Computed values

formula  space group  case  method  remark  result
WMo2Se6  -  neutral Mo vacancy (site 1 of 2) in a sheet, 27-atom cell, from the pure elements  PET-OMat-S (machine-learned potential)  -  E_f 4.70 eV
Co3PtNi2  P3m1  -  PET-OMat-S (machine-learned potential)  -  bulk modulus B 192 GPa
Sc₃IrRh₂Sn₃  P6̄2m, no. 189  -  PET-OMAD-S (machine-learned potential)  without LO-TO splitting  top zone-centre optical mode 238 cm⁻¹
Ba3In2Bi4  -  (010) film, about 7 Å thick (on the ordered crystal's own axes), with Tl for the outermost In  HSE12s  -  computed band gap 0.00 eV
LaNiIn  P31m, no. 157  Mg(In) defect, substitution level 1/9  MACE-MPA-0 (machine-learned potential)  -  substitutional energy 0.58 eV
RhNiZn2  Fm-3m  neutral Zn vacancy, 32-atom cell  DFT-PBEsol  -  D(E) averaged from about 0.4 eV below to about 0.4 eV above EF 0.596 states/eV per atom
Ba₂Pd₄SbS₇  P1, no. 1  long dopant–dopant distance  HISS  -  computed largest spacing between adjacent energy levels near the Fermi level 0.236 eV; computed energy of the lowest unoccupied state relative to the highest occupied state 0.236 eV; maximum atom-resolved spin moment 0.047 μB
C15 NbCr₂  Fd3̄m, no. 227  vanadium atom occupying a Nb lattice site, substitution level 1/8  MS2  -  D(E) averaged from about 0.4 eV below to about 0.4 eV above EF 1.045 states/eV per atom
GaAl3P2As2  P3m1  (11-20) surface, 9.8 Å film  PBEsol+D3  -  ionization energy 5.47 eV
Hf₂NbTe₂  I4/mmm, no. 139  -  r2SCAN+D3(BJ)  -  ΔHf -0.69 eV atom⁻¹
Ca₂LaAu₂  -  (101) slab, ≈8-Å-thick layer with the outermost Ca substituted by Sr, indices in the ordered crystal's lattice basis  DFT-PBEsol  -  work function Φ 2.79 eV
Ba₄SnSi₂Ge₉  Cm, no. 8  -  PET-MAD-S 1.6 (machine-learned potential)  -  ΔHf -0.32 eV atom⁻¹
Pd₃Zn₂O₈  C2/m, no. 12  Zn(Pd)⁰ defect (site 1 of 2), vs. pure elements, 26 atoms/cell  r2SCAN+rVV10  -  E_f -0.19 eV
Al4PAs3  P3m1  (11-20) surface, 9.9 Å film  HISS  -  CBM depth below vacuum 3.65 eV
MnPd₈  I4/mmm, no. 139  (100) face, 8.2 Å thick film  DFT-PBEsol  -  D(E) averaged from about 0.2 eV below to about 0.2 eV above EF 1.528 states/eV per atom; degree of spin polarisation around EF 4.27 %; maximum atom-resolved spin moment 3.941 μB
Mn₄CoAl₅  P4/mmm, no. 123  (110) face, 7.8 Å thick film  DFT (r2SCAN)  -  surface energy γ 1.82 J/m2